{"compound": "polar orthorhombic HfO2", "space_group": "No. 29", "system": "Ti(Hf)-O(i) associate, q = -1, S = 1/2, approximately C1 symmetry", "method": "PBEsol on HSE06 geometries", "remark": "this charge is never the stable one; the electron may be partly the host's own", "total spin-up minus spin-down population of the Hf atoms [electrons]": 0.01, "total spin-up minus spin-down population of the O atoms [electrons]": 1.01, "total spin-up minus spin-down population of the Ti atoms [electrons]": -0.01}
{"compound": "ZrHfO4", "space_group": "No. 7", "system": "S(O), polar orthorhombic polymorph, (001) planes occupied alternately by hafnium and zirconium, net charge -1, electron spin 1/2, at the oxygen position averaging 2.11 Å from 1 Hf and 2 Zr, symmetry close to C1", "method": "HSE06", "total spin-up minus spin-down population of the Hf atoms [electrons]": 0.09, "total spin-up minus spin-down population of the O atoms [electrons]": 0.28, "total spin-up minus spin-down population of the S atoms [electrons]": 0.01, "total spin-up minus spin-down population of the Zr atoms [electrons]": 0.61}